Relaxed structures from a DFT study of these cases:
- P on Si's site with added H near the interface of nitrided SiO2 on the polar faces of 4H-SiC
- P on Si's site near the interface of nitrided SiO2 on the polar faces of 4H-SiC

They can include metastable forms and reference structures, such as a clean host or a free molecule. Learned potentials proposed many of the starting structures, and made any amorphous part.

A periodic cell (C83H4N13O62PSi121, charge +1, net moment 1 μB), relaxed in HSE06:
284
Lattice="11.0972 0 0 -0.4268 11.089 0 -0.4669 -0.38 26.8402" pbc="T T T"
C 7.979 0.712 0.56
C 2.02 2.072 0.73
C 3.276 7.302 0.703
C 0.194 7.958 0.685
C 10.119 2.951 0.815
C 6.327 6.526 0.762
C 1.203 5.071 0.882
N 8.364 8.799 0.91
N 5.396 9.577 0.893
N 10.535 10.983 0.92
N 4.995 1.387 0.951
N 7.08 3.617 0.989
N 4.18 4.293 0.998
N 9.235 5.836 1.025
N 2.44 10.261 0.967
Si 9.72 1.147 1.32
Si 5.016 7.864 1.295
Si 1.98 8.561 1.342
Si 10.037 9.3 1.306
Si 7.094 10.02 1.269
Si 1.567 0.336 1.372
Si 6.671 1.912 1.363
Si 3.748 2.599 1.378
Si 0.754 3.343 1.436
Si 8.76 4.147 1.437
Si 5.829 4.787 1.449
Si 2.934 5.527 1.438
Si 8.035 7.088 1.414
Si 4.13 10.768 1.379
Si -0.173 6.264 1.47
C 9.674 1.147 3.228
C 4.982 7.782 3.212
C 1.98 8.509 3.244
C 10.117 9.254 3.223
C 7.12 10.041 3.199
C 1.568 0.391 3.267
C 6.699 1.867 3.259
C 3.701 2.601 3.278
C 0.73 3.349 3.307
C 8.811 4.101 3.303
C 5.84 4.837 3.318
C 2.868 5.574 3.309
C -0.134 6.308 3.321
C 7.965 7.07 3.289
C 4.133 10.742 3.268
Si 6.269 0.15 3.885
Si 3.279 0.877 3.895
Si 0.288 1.618 3.888
Si 8.396 2.366 3.893
Si 5.414 3.098 3.908
Si 2.44 3.84 3.917
Si 10.521 4.586 3.906
Si 7.539 5.343 3.924
Si 4.57 6.073 3.912
Si 1.576 6.798 3.911
Si 9.675 7.556 3.906
Si 6.686 8.31 3.865
Si 3.699 9.012 3.869
Si 0.712 9.751 3.881
Si 8.828 10.5 3.851
C 6.272 0.145 5.788
C 3.289 0.874 5.798
C 0.293 1.627 5.791
C 8.403 2.365 5.788
C 5.414 3.096 5.809
C 2.428 3.84 5.811
C 10.507 4.609 5.773
C 7.531 5.34 5.806
C 4.563 6.07 5.8
C 1.572 6.799 5.803
C 9.671 7.563 5.795
C 6.682 8.294 5.775
C 3.703 9.006 5.779
C 0.722 9.753 5.792
C 8.829 10.496 5.76
Si 1.582 0.391 6.381
Si 9.681 1.123 6.391
Si 6.703 1.864 6.414
Si 3.706 2.596 6.395
Si 0.684 3.386 6.354
Si 8.805 4.106 6.395
Si 5.831 4.832 6.423
Si 2.862 5.571 6.413
Si -0.151 6.332 6.399
Si 7.964 7.064 6.415
Si 4.987 7.787 6.417
Si 2.003 8.517 6.421
Si 10.108 9.279 6.412
Si 7.125 10.006 6.405
Si 4.147 10.723 6.408
C 0.537 3.532 8.2
C 1.621 0.333 8.293
C 9.701 1.123 8.274
C 6.733 1.859 8.306
C 3.765 2.565 8.305
C 8.771 4.12 8.271
C 5.814 4.812 8.315
C 2.861 5.552 8.296
C -0.166 6.365 8.278
C 7.968 7.058 8.31
C 4.991 7.768 8.312
C 2.01 8.485 8.321
C 10.127 9.295 8.31
C 7.137 9.997 8.303
C 4.167 10.7 8.307
H 1.283 2.812 8.532
Si 8.004 0.625 8.937
Si 10.014 2.876 8.851
Si 7.106 3.6 8.937
Si 1.123 5.176 8.876
Si 9.249 5.824 8.927
Si 6.265 6.542 8.946
Si 8.417 8.781 8.941
Si 5.442 9.475 8.948
Si -0.122 -0.083 8.956
Si 5.07 1.317 8.954
Si 4.122 4.333 8.971
Si 3.294 7.263 8.96
Si 0.284 8.048 8.953
Si 2.481 10.167 8.972
P 2.501 1.627 9.105
C 10.084 2.833 10.695
C 1.168 5.112 10.732
C 8.004 0.627 10.831
C 5.02 1.351 10.843
C 2.086 2.031 10.751
C 7.141 3.593 10.828
C 9.274 5.801 10.827
C 6.28 6.537 10.839
C 8.424 8.777 10.832
C 5.427 9.472 10.848
C -0.093 -0.095 10.851
C 4.148 4.317 10.867
C 3.289 7.257 10.864
C 0.286 8.017 10.859
C 2.441 10.204 10.876
Si 0.73 3.339 11.094
Si 9.718 1.144 11.439
Si 8.869 4.066 11.432
Si 7.995 7.045 11.436
Si 6.726 1.868 11.452
Si 3.762 2.596 11.505
Si 5.876 4.818 11.486
Si 2.845 5.535 11.496
Si -0.121 6.276 11.486
Si 4.995 7.741 11.5
Si 1.992 8.472 11.498
Si 10.123 9.273 11.483
Si 7.131 9.993 11.46
Si 4.16 10.708 11.477
Si 1.6 0.341 11.552
C 0.771 3.294 12.822
C 9.742 1.164 13.33
C 6.702 1.877 13.314
C 8.919 4.04 13.341
C 8.009 7.052 13.296
C 7.121 10.002 13.341
C 3.708 2.599 13.385
C 5.919 4.822 13.394
C 2.832 5.489 13.423
C -0.116 6.239 13.43
C 4.978 7.71 13.416
C 1.977 8.468 13.375
C 10.123 9.304 13.386
C 4.152 10.699 13.36
C 1.609 0.399 13.503
Si 0.372 1.828 13.875
Si 8.425 2.351 13.927
Si 2.225 3.724 13.869
Si -0.352 4.365 13.857
Si 7.682 5.324 13.921
Si 3.693 8.967 13.936
Si 8.814 10.547 13.948
Si 6.272 0.154 13.955
Si 3.355 0.873 14.02
Si 5.447 3.121 14.006
Si 9.687 7.571 13.958
Si 6.711 8.255 13.972
Si 4.562 5.949 14.058
Si 1.574 6.717 14.09
Si 0.727 9.72 14.08
C 0.746 3.291 15.143
O 7.978 5.442 15.527
H 6.724 8.251 15.45
O 3.658 0.963 15.635
O 8.409 2.188 15.561
O 3.49 8.927 15.553
O 8.563 10.741 15.576
N 6.316 0.413 15.69
O 4.551 5.659 15.691
N 9.517 7.767 15.665
N 5.391 3.099 15.758
N 0.745 9.412 15.815
N 1.64 6.781 15.861
Si 7.938 0.757 16.197
H 0.719 3.272 16.23
Si 5.073 1.463 16.303
Si 2.138 8.422 16.296
Si 9.005 6.308 16.43
Si 5.022 4.491 16.743
O 10.376 5.432 16.686
Si -0.612 8.765 16.701
Si 0.62 6.244 17.184
O 6.132 5.181 17.705
O 8.235 6.76 17.742
O 0.037 7.671 17.717
O 7.924 0.874 17.77
O 3.931 3.923 17.837
O 2.589 8.418 17.818
O 9.79 9.688 17.826
O 4.915 1.517 17.913
Si 6.889 6.349 18.525
O 1.161 5.648 18.61
O 5.977 7.677 18.691
O 0.283 0.652 18.826
Si 3.999 2.581 18.76
O 2.519 1.976 18.948
Si 10.019 10.469 19.22
Si 7.626 0.377 19.272
O 6.029 10.339 19.303
Si 2.47 8.85 19.357
O 2.07 10.414 19.37
Si 1.724 0.735 19.566
Si 5.541 8.839 19.734
O 9.001 -0.268 19.771
O 7.451 5.807 19.928
Si 0.686 6.37 20.03
O 3.952 8.77 19.975
O 7.42 1.718 20.139
O 10.148 6.202 20.123
O 1.432 7.831 20.082
O 4.612 2.789 20.227
O -0.373 9.823 20.566
Si 8.811 5.506 20.753
O 8.925 3.88 20.854
O 6.221 8.468 21.141
O 1.424 0.871 21.163
Si 7.916 2.702 21.337
O 1.195 5.664 21.399
Si 5.124 2.614 21.747
Si 0.21 10.692 21.831
O 6.544 3.382 21.886
O 5.435 1.078 22.173
O 8.568 6.111 22.221
O 7.614 10.422 22.165
O 8.638 1.84 22.504
Si 6.615 9.211 22.501
O 10.528 0.072 22.772
O 3.992 3.126 22.762
O 1.257 9.931 22.807
Si 8.972 0.337 23.005
Si 1.294 5.781 23.002
O 5.331 9.818 23.263
O 7.344 8.154 23.433
Si 5.285 0.238 23.547
O 1.837 4.371 23.54
Si 7.729 6.603 23.488
O 2.338 6.92 23.462
O 6.394 5.71 23.685
O -0.093 6.118 23.75
O 3.728 0.215 23.89
Si 3.187 3.668 24.039
Si 2.031 10.367 24.167
O 8.623 0.025 24.574
O 4.577 7.325 24.703
O 6.14 0.869 24.793
O 4.193 4.69 24.787
Si 5.287 5.872 24.837
O 8.636 6.538 24.805
Si 2.982 7.531 24.8
O 2.547 9.06 24.939
O 1.511 0.147 25.139
O 2.646 2.549 25.079
Si 10.122 6.057 25.101
O -0.053 2.177 25.231
O 8.27 2.373 25.368
Si 7.601 0.873 25.516
O 9.975 4.482 25.491
Si 1.425 1.668 25.687
Si 9.731 2.922 25.834
O 2.53 6.723 26.144
O -0.306 7.152 26.136
O 6.102 5.878 26.227
H 0.779 4.694 26.633

A periodic cell (C83H4N13O62PSi121), relaxed in HSE06:
284
Lattice="11.0972 0 0 -0.4268 11.089 0 -0.4669 -0.38 26.8402" pbc="T T T"
C 7.989 0.699 0.559
C 2.033 2.06 0.73
C 3.29 7.292 0.705
C 0.206 7.942 0.699
C 10.131 2.938 0.82
C 6.339 6.515 0.769
N 5.009 1.376 0.947
C 1.216 5.058 0.885
N 8.377 8.784 0.915
N 5.41 9.562 0.887
N 10.545 10.967 0.92
N 7.098 3.606 0.999
N 4.197 4.284 0.997
N 9.25 5.821 1.035
N 2.452 10.247 0.962
Si 9.729 1.131 1.325
Si 5.029 7.853 1.305
Si 10.049 9.285 1.32
Si 7.106 10.004 1.276
Si 1.579 0.322 1.378
Si 6.683 1.9 1.373
Si 3.763 2.588 1.385
Si 0.767 3.331 1.445
Si 2.948 5.518 1.44
Si 8.049 7.074 1.426
Si 1.993 8.549 1.352
Si 4.143 10.755 1.381
Si 8.778 4.134 1.458
Si 5.844 4.775 1.46
Si -0.159 6.247 1.491
C 9.679 1.13 3.223
C 4.996 7.772 3.216
C 1.992 8.499 3.247
C 10.129 9.237 3.23
C 7.13 10.027 3.201
C 1.579 0.379 3.264
C 6.709 1.855 3.262
C 3.713 2.59 3.275
C 0.748 3.332 3.308
C 8.834 4.085 3.322
C 5.857 4.826 3.324
C 2.885 5.57 3.303
C -0.118 6.285 3.34
C 7.98 7.054 3.299
C 4.147 10.728 3.26
Si 6.278 0.137 3.891
Si 3.293 0.863 3.897
Si 0.294 1.602 3.891
Si 8.406 2.35 3.904
Si 5.423 3.086 3.92
Si 2.456 3.836 3.919
Si 10.552 4.556 3.946
Si 7.558 5.326 3.939
Si 4.585 6.063 3.918
Si 1.593 6.789 3.922
Si 9.692 7.537 3.922
Si 6.7 8.296 3.874
Si 3.712 9.004 3.876
Si 0.725 9.743 3.895
Si 8.839 10.484 3.858
C 6.281 0.133 5.792
C 3.314 0.85 5.776
C 0.271 1.599 5.769
C 8.404 2.349 5.796
C 5.417 3.088 5.809
C 2.455 3.866 5.789
C 10.559 4.559 5.824
C 7.558 5.321 5.818
C 4.585 6.065 5.804
C 1.588 6.799 5.811
C 9.691 7.537 5.807
C 6.697 8.28 5.781
C 3.714 8.998 5.783
C 0.732 9.752 5.793
C 8.835 10.475 5.764
Si 1.593 0.413 6.411
Si 9.681 1.106 6.392
Si 6.697 1.86 6.419
Si 3.684 2.587 6.423
Si 0.768 3.304 6.422
Si 8.84 4.08 6.41
Si 5.848 4.816 6.424
Si 2.879 5.573 6.414
Si -0.125 6.298 6.413
Si 7.981 7.048 6.423
Si 4.997 7.782 6.421
Si 2.006 8.523 6.425
Si 10.125 9.262 6.414
Si 7.131 9.995 6.41
Si 4.148 10.722 6.41
H 2.013 2.099 7.119
C 1.584 0.36 8.328
C 9.688 1.103 8.278
C 6.701 1.863 8.311
C 3.735 2.604 8.336
C 0.73 3.344 8.336
C 8.829 4.088 8.284
C 5.846 4.818 8.315
C 2.879 5.565 8.299
C -0.132 6.308 8.292
C 7.982 7.044 8.316
C 4.994 7.777 8.314
C 2.005 8.516 8.326
C 10.122 9.263 8.31
C 7.128 9.993 8.305
C 4.14 10.726 8.315
P 2.031 2.083 8.735
Si 7.982 0.628 8.935
Si 10.076 2.833 8.882
Si 7.129 3.592 8.938
Si 1.168 5.114 8.907
Si 9.269 5.804 8.935
Si 6.273 6.547 8.945
Si 8.412 8.772 8.941
Si 5.423 9.493 8.948
Si -0.132 -0.108 8.953
Si 5.005 1.355 8.955
Si 4.147 4.343 8.966
Si 3.29 7.284 8.959
Si 0.292 8.024 8.954
Si 2.442 10.226 8.973
C 2.038 2.078 10.629
C 10.074 2.833 10.722
C -0.119 -0.095 10.846
C 7.984 0.634 10.832
C 4.993 1.361 10.839
C 7.134 3.598 10.831
C 1.167 5.12 10.759
C 9.272 5.802 10.835
C 6.275 6.546 10.84
C 8.414 8.78 10.834
C 5.414 9.483 10.848
C 4.147 4.339 10.863
C 3.28 7.274 10.865
C 0.278 8.022 10.861
C 2.428 10.229 10.872
Si 0.731 3.337 11.11
Si 9.702 1.144 11.443
Si 6.699 1.874 11.441
Si 3.697 2.602 11.428
Si 8.861 4.066 11.438
Si 7.99 7.049 11.435
Si 1.589 0.404 11.47
Si 5.866 4.825 11.481
Si 2.845 5.548 11.498
Si -0.122 6.282 11.49
Si 4.987 7.752 11.494
Si 1.984 8.495 11.489
Si 10.115 9.281 11.478
Si 7.119 10 11.454
Si 4.143 10.723 11.468
C 0.749 3.313 12.837
C 9.725 1.171 13.336
C 6.683 1.885 13.308
C 3.681 2.608 13.342
C 7.999 7.059 13.298
C 7.108 10.01 13.339
C 8.905 4.049 13.351
C 5.907 4.833 13.392
C 2.825 5.502 13.429
C -0.127 6.249 13.438
C 4.969 7.721 13.414
C 1.967 8.482 13.371
C 10.11 9.313 13.384
C 4.138 10.71 13.352
C 1.593 0.421 13.466
Si 6.254 0.162 13.943
Si 0.361 1.837 13.873
Si 8.406 2.359 13.924
Si 2.213 3.732 13.865
Si -0.366 4.375 13.87
Si 7.669 5.332 13.921
Si 3.683 8.981 13.928
Si 8.8 10.555 13.945
Si 3.333 0.89 13.988
Si 5.416 3.128 13.977
Si 9.678 7.582 13.954
Si 6.7 8.264 13.967
Si 4.553 5.962 14.055
Si 1.566 6.731 14.083
Si 0.718 9.745 14.056
C 0.736 3.298 15.155
H 6.714 8.26 15.447
O 7.966 5.456 15.532
O 3.485 8.941 15.549
O 3.633 0.977 15.611
O 8.384 2.194 15.561
O 8.542 10.743 15.576
N 6.294 0.418 15.683
N 5.359 3.108 15.738
O 4.551 5.679 15.694
N 9.509 7.78 15.665
N 0.736 9.434 15.803
N 1.63 6.8 15.86
Si 7.915 0.76 16.187
H 0.715 3.275 16.242
Si 5.047 1.471 16.28
Si 2.127 8.443 16.282
Si 8.995 6.324 16.427
Si 5.012 4.498 16.729
O 10.365 5.45 16.696
Si -0.616 8.783 16.689
Si 0.611 6.265 17.178
O 6.128 5.175 17.702
O 8.224 6.772 17.744
O 0.03 7.692 17.715
O 7.907 0.873 17.764
O 3.927 3.935 17.837
O 2.578 8.442 17.81
O 9.788 9.706 17.82
O 4.894 1.521 17.894
Si 6.881 6.346 18.519
O 1.155 5.666 18.607
Si 3.994 2.588 18.749
O 5.963 7.669 18.696
O 0.275 0.669 18.831
O 2.51 1.993 18.953
Si 10.015 10.481 19.214
Si 7.618 0.377 19.263
Si 2.46 8.863 19.348
O 6.025 10.335 19.304
O 2.064 10.429 19.373
Si 1.717 0.75 19.567
Si 5.531 8.838 19.733
O 8.995 -0.261 19.767
O 7.446 5.806 19.925
Si 0.68 6.383 20.026
O 3.941 8.779 19.972
O 7.412 1.718 20.133
O 10.142 6.208 20.121
O 1.424 7.845 20.079
O 4.614 2.781 20.219
O -0.378 9.835 20.562
Si 8.806 5.506 20.748
O 8.923 3.877 20.846
O 6.209 8.466 21.142
O 1.419 0.882 21.166
Si 7.913 2.7 21.33
O 1.189 5.677 21.397
Si 5.125 2.609 21.739
Si 0.208 10.698 21.829
O 6.542 3.383 21.879
O 5.444 1.076 22.17
O 8.568 6.103 22.22
O 7.619 10.412 22.159
O 8.633 1.834 22.496
Si 6.615 9.205 22.5
O 10.526 0.073 22.771
O 3.992 3.12 22.753
O 1.259 9.935 22.798
Si 8.968 0.332 23.003
Si 1.294 5.783 23.002
O 5.338 9.818 23.265
O 7.346 8.145 23.427
Si 5.292 0.24 23.547
O 1.843 4.37 23.524
Si 7.735 6.595 23.491
O 2.339 6.921 23.46
O 6.404 5.699 23.69
O -0.09 6.111 23.757
O 3.732 0.219 23.877
Si 3.189 3.664 24.033
Si 2.037 10.368 24.159
O 8.617 0.015 24.567
O 4.585 7.317 24.684
O 6.145 0.87 24.792
O 4.197 4.685 24.777
Si 5.293 5.865 24.84
O 8.646 6.537 24.805
Si 2.992 7.53 24.797
O 2.562 9.061 24.923
O 1.517 0.145 25.13
O 2.646 2.546 25.069
Si 10.128 6.048 25.113
O -0.047 2.171 25.233
O 8.28 2.36 25.368
Si 7.606 0.863 25.524
O 9.975 4.471 25.489
Si 1.431 1.662 25.693
Si 9.738 2.912 25.845
O 2.545 6.726 26.14
O -0.298 7.138 26.147
O 6.103 5.875 26.229
H 0.785 4.685 26.636

A periodic cell (C83H4N13O62PSi121), relaxed in HSE06:
284
Lattice="11.0972 0 0 -0.4268 11.089 0 -0.4669 -0.38 26.8402" pbc="T T T"
C 7.991 0.698 0.563
C 2.032 2.06 0.728
C 3.289 7.292 0.707
C 0.205 7.943 0.697
C 10.13 2.937 0.819
C 6.337 6.515 0.77
N 5.01 1.373 0.943
C 1.214 5.059 0.883
N 8.376 8.784 0.917
N 5.408 9.563 0.894
N 10.546 10.968 0.924
N 7.092 3.605 0.992
N 4.194 4.283 0.995
N 9.247 5.822 1.03
N 2.452 10.251 0.962
Si 9.732 1.132 1.331
Si 5.027 7.852 1.31
Si 1.992 8.552 1.349
Si 10.048 9.285 1.321
Si 7.106 10.004 1.28
Si 1.579 0.324 1.379
Si 6.682 1.9 1.37
Si 3.764 2.586 1.378
Si 0.766 3.332 1.443
Si 2.946 5.517 1.444
Si 8.047 7.074 1.428
Si 4.142 10.756 1.383
Si 8.772 4.134 1.45
Si 5.841 4.775 1.459
Si -0.161 6.248 1.489
C 9.685 1.133 3.233
C 4.993 7.77 3.22
C 1.992 8.502 3.24
C 10.128 9.236 3.232
C 7.131 10.027 3.205
C 1.579 0.381 3.268
C 6.71 1.853 3.261
C 3.717 2.586 3.265
C 0.747 3.334 3.306
C 8.825 4.084 3.31
C 5.853 4.825 3.324
C 2.882 5.565 3.308
C -0.12 6.285 3.336
C 7.979 7.054 3.3
C 4.144 10.731 3.268
Si 6.278 0.137 3.892
Si 3.289 0.868 3.898
Si 0.301 1.61 3.905
Si 8.406 2.351 3.902
Si 5.425 3.086 3.912
Si 2.46 3.825 3.914
Si 10.54 4.556 3.932
Si 7.555 5.326 3.938
Si 4.579 6.061 3.93
Si 1.591 6.793 3.919
Si 9.692 7.534 3.931
Si 6.699 8.295 3.877
Si 3.709 9.003 3.877
Si 0.724 9.742 3.889
Si 8.84 10.485 3.861
C 6.277 0.134 5.792
C 3.295 0.866 5.795
C 0.304 1.629 5.795
C 8.407 2.345 5.795
C 5.431 3.086 5.81
C 2.48 3.811 5.779
C 10.514 4.556 5.796
C 7.549 5.322 5.818
C 4.565 6.058 5.811
C 1.593 6.823 5.79
C 9.698 7.529 5.813
C 6.695 8.28 5.783
C 3.714 9.004 5.784
C 0.729 9.751 5.795
C 8.839 10.48 5.766
Si 1.578 0.393 6.385
Si 9.697 1.114 6.391
Si 6.707 1.854 6.419
Si 3.722 2.59 6.395
Si 0.762 3.398 6.432
Si 8.826 4.08 6.406
Si 5.84 4.828 6.425
Si 2.828 5.551 6.445
Si -0.095 6.269 6.442
Si 7.986 7.048 6.422
Si 4.992 7.774 6.421
Si 2.01 8.52 6.423
Si 10.119 9.252 6.414
Si 7.132 9.995 6.408
Si 4.146 10.721 6.412
H 1.161 5.031 7.099
C 1.606 0.414 8.303
C 9.679 1.1 8.276
C 6.694 1.864 8.311
C 3.673 2.581 8.313
C 0.779 3.23 8.346
C 8.847 4.084 8.284
C 5.853 4.806 8.316
C 2.937 5.583 8.331
C -0.167 6.34 8.325
C 7.974 7.045 8.318
C 4.997 7.784 8.315
C 2.003 8.521 8.327
C 10.128 9.277 8.312
C 7.128 9.995 8.305
C 4.144 10.724 8.314
Si 1.181 5.102 8.786
Si -0.131 -0.095 8.942
Si 7.978 0.625 8.934
Si 4.997 1.351 8.947
P 2.031 2.065 8.894
Si 10.089 2.813 8.879
Si 7.141 3.591 8.937
Si 9.264 5.813 8.942
Si 6.268 6.546 8.945
Si 8.415 8.774 8.94
Si 5.428 9.492 8.947
Si 4.149 4.343 8.967
Si 3.301 7.291 8.967
Si 0.287 8.029 8.963
Si 2.446 10.229 8.962
C 2.043 2.077 10.69
C 10.078 2.837 10.72
C 1.167 5.121 10.71
C -0.111 -0.09 10.841
C 7.988 0.635 10.831
C 4.992 1.365 10.834
C 7.138 3.599 10.831
C 9.267 5.802 10.841
C 6.273 6.547 10.841
C 8.415 8.782 10.834
C 5.416 9.486 10.848
C 4.15 4.33 10.864
C 3.281 7.281 10.87
C 0.281 8.029 10.867
C 2.426 10.235 10.867
Si 0.722 3.369 11.114
Si 9.706 1.149 11.44
Si 6.703 1.876 11.44
Si 8.861 4.069 11.438
Si 7.99 7.049 11.436
Si 1.586 0.387 11.497
Si 3.719 2.608 11.455
Si 5.869 4.826 11.481
Si 2.832 5.546 11.477
Si -0.113 6.276 11.47
Si 4.987 7.753 11.497
Si 1.985 8.497 11.491
Si 10.117 9.282 11.478
Si 7.12 10.001 11.454
Si 4.144 10.725 11.465
C 0.75 3.319 12.839
C 9.728 1.173 13.334
C 6.684 1.886 13.306
C 8 7.062 13.299
C 7.11 10.012 13.339
C 3.685 2.61 13.355
C 8.907 4.05 13.352
C 5.909 4.833 13.393
C 2.825 5.504 13.42
C -0.124 6.251 13.431
C 4.971 7.723 13.417
C 1.969 8.487 13.373
C 10.112 9.316 13.384
C 4.138 10.712 13.35
C 1.594 0.422 13.474
Si 6.256 0.164 13.943
Si 0.36 1.843 13.874
Si 8.408 2.361 13.923
Si 2.213 3.739 13.868
Si -0.365 4.381 13.87
Si 7.67 5.334 13.921
Si 3.685 8.982 13.929
Si 8.802 10.556 13.944
Si 3.337 0.889 13.996
Si 5.423 3.13 13.983
Si 9.681 7.582 13.95
Si 6.702 8.266 13.97
Si 4.551 5.962 14.051
Si 1.567 6.732 14.078
Si 0.719 9.743 14.062
C 0.738 3.301 15.156
H 6.717 8.265 15.449
O 7.967 5.457 15.532
O 3.636 0.976 15.617
O 8.387 2.194 15.56
O 3.486 8.945 15.55
O 8.545 10.745 15.576
N 6.297 0.418 15.683
N 5.366 3.108 15.742
O 4.546 5.674 15.69
N 9.512 7.78 15.663
N 0.738 9.434 15.806
N 1.632 6.8 15.857
Si 7.918 0.76 16.187
H 0.716 3.276 16.243
Si 5.051 1.471 16.284
Si 2.13 8.442 16.282
Si 8.997 6.325 16.426
Si 5.012 4.498 16.73
O 10.367 5.449 16.694
Si -0.615 8.781 16.69
Si 0.613 6.264 17.176
O 6.128 5.18 17.7
O 8.227 6.774 17.743
O 0.032 7.69 17.715
O 7.909 0.874 17.764
O 3.929 3.934 17.838
O 2.581 8.437 17.81
O 9.788 9.704 17.82
O 4.899 1.52 17.898
Si 6.883 6.349 18.518
O 1.156 5.665 18.605
O 5.965 7.672 18.695
O 0.276 0.668 18.83
Si 3.996 2.587 18.751
O 2.512 1.99 18.952
Si 10.015 10.48 19.215
Si 7.62 0.377 19.264
Si 2.462 8.861 19.348
O 6.026 10.337 19.304
O 2.065 10.426 19.369
Si 1.719 0.747 19.566
Si 5.533 8.839 19.733
O 8.996 -0.262 19.767
O 7.447 5.805 19.922
Si 0.681 6.381 20.025
O 3.943 8.779 19.972
O 7.414 1.718 20.134
O 10.143 6.206 20.12
O 1.426 7.843 20.079
O 4.615 2.78 20.221
O -0.376 9.833 20.562
Si 8.807 5.505 20.747
O 8.924 3.877 20.847
O 6.212 8.467 21.14
O 1.421 0.88 21.164
Si 7.914 2.7 21.331
O 1.19 5.675 21.396
Si 5.126 2.609 21.742
Si 0.21 10.697 21.829
O 6.543 3.382 21.88
O 5.446 1.076 22.173
O 8.566 6.104 22.218
O 7.62 10.412 22.159
O 8.634 1.833 22.496
Si 6.617 9.205 22.5
O 10.528 0.073 22.77
O 3.992 3.12 22.754
O 1.261 9.934 22.798
Si 8.97 0.332 23.004
Si 1.293 5.781 23.002
O 5.338 9.817 23.264
O 7.346 8.145 23.427
Si 5.293 0.238 23.549
O 1.843 4.369 23.524
Si 7.735 6.594 23.491
O 2.337 6.92 23.461
O 6.403 5.698 23.69
O -0.092 6.109 23.755
O 3.733 0.216 23.879
Si 3.188 3.664 24.034
Si 2.037 10.366 24.16
O 8.62 0.014 24.569
O 4.584 7.317 24.682
O 6.147 0.866 24.794
O 4.197 4.684 24.778
Si 5.292 5.866 24.84
O 8.645 6.535 24.804
Si 2.99 7.527 24.798
O 2.56 9.059 24.925
O 1.516 0.144 25.129
O 2.646 2.545 25.069
Si 10.127 6.047 25.113
O -0.047 2.17 25.23
O 8.28 2.359 25.367
Si 7.608 0.861 25.527
O 9.975 4.47 25.488
Si 1.43 1.661 25.692
Si 9.738 2.911 25.844
O 2.547 6.723 26.142
O -0.299 7.139 26.144
O 6.101 5.877 26.23
H 0.786 4.686 26.635
